DFT results

BaSrCo2O6 (P4/mmm) / DFT (r2SCAN) / magnetic moment per atom: 0.62 Bohr magnetons per atom
Mn₂NiF₆ (P2, #3) / r2SCAN+U / magnetic moment per atom: 0.56 Bohr magnetons per atom
NbOCl₂ (C2, #5) / DFT (r2SCAN) / magnetic moment per atom: 0.00 Bohr magnetons per atom
CrAl₂Cu₂Se₅ (C2, #5) / r2SCAN+rVV10 / magnetic moment per atom: 0.40 Bohr magnetons per atom
Ga₂NaH₇ (Pc, #7) / DFT (r2SCAN) / magnetic moment per atom: 0.00 Bohr magnetons per atom
antifluorite K₂O / DFT (PBE) / magnetic moment per atom: 0.00 Bohr magnetons per atom
Lu₄O₅S (P2₁/m, #11) / DFT (r2SCAN) / magnetic moment per atom: 0.00 Bohr magnetons per atom
InBaS₂Br (C222₁, #20) / r2SCAN+rVV10 / magnetic moment per atom: 0.00 Bohr magnetons per atom